DFT results

At the r2SCAN+rVV10 level, Cr2Ni (Fmmm) shows a volume of 11 Å³/atom.